First-principles data

Within GGA-PBEsol, a (11-20)-oriented surface of ordered Cd0.25Hg0.5Zn0.25S [P3m1] (t_film = 4.0 Å) is found to have an ionisation energy of 5.8 eV.
Within r²SCAN, a (001)-oriented surface of Y2HfO5 [Cmcm] (t_film = 10.8 Å) is found to have an ionisation energy of 4.7 eV.
A (010) film of KLi2Sb (about 14 Å thick (on the ordered crystal's own axes), with Na for the outermost Li) was studied in HISS+SOC, where its ionisation energy equals 2.2 eV.
Within rev-vdW-DF2, a (010)-oriented surface of fergusonite lutetium niobate (t_film = 16.2 Å) is found to have an ionisation energy of 7.4 eV.